Simulation summary

With r²SCAN, we obtain for stannite Cu2HgSnSe4 a formation energy of -0.33 eV per atom.

Calculations on Au3Pd2Cu2Al2 (P3m1, #156) (+0.75% uniaxial strain along [0001]) with GGA-PBEsol yield a density of states within about 0.2 eV of the Fermi level of 0.344 states/eV per atom, an energy relative to the unstrained cell of 0.374 meV/atom and a uniaxial stress, positive in tension of 1.091 GPa.

With GGA-PBEsol, we obtain for Ge6Si5C (P3m1, #156) (-1.6% biaxial strain in the (11-20) plane) a strain normal to the (11-20) plane of 0.985 %.

Calculations on MoAg (Cmmm, #65) (+1.2% biaxial strain in the (010) plane) with GGA-PBEsol yield a density of states within about 0.2 eV of the Fermi level of 0.675 states/eV per atom, a mean Fermi velocity of 5.615 10⁵ m/s, an energy relative to the unstrained cell of 1.283 meV/atom and a mean in-plane stress, positive in tension of 1.084 GPa.

With MEAM (force field), we obtain for Co2Fe2Ni (I4mm) a lowest optical phonon at the zone centre (negative if imaginary) of 114.5 cm⁻¹.

With rev-vdW-DF2, we obtain for ordered Sn0.25Ge0.75Te (Pm, #6) (-1% biaxial strain in the (001) plane) a longest distance from Sn to its first shell of neighbours of 3.261 Å and a strain normal to the (001) plane of 0.256 %.

Calculations on pyrochlore cadmium pyrotantalate (+3% uniaxial strain along [110], other dimensions held) with GGA-PBEsol yield a mean distance to the nearest neighbour of 2.056 Å, a shortest distance from Cd to its first shell of neighbours of 2.255 Å and a longest distance from Cd to its first shell of neighbours of 2.291 Å.

With GGA-PBE, we obtain for ZnSiCl6 (R-3, #148) a volume of 21.5 Å³ per atom.